Computed values

1. adsorbed W monomer on compressively strained Cu(111) (1.5%, biaxial): r2SCAN+rVV10 adatom–Cu bond length (shortest) at the lowest-barrier diffusion transition state 2.47 Å, adatom z coordinate at the saddle point of the easiest hop, with the clean surface's topmost atom at z = 0 1.98 Å, Bader charge at the saddle point for the most favorable hop 0.29 e, magnitude of the adatom's Hirshfeld spin moment at the transition state of the lowest-barrier hop 3.79 μ_B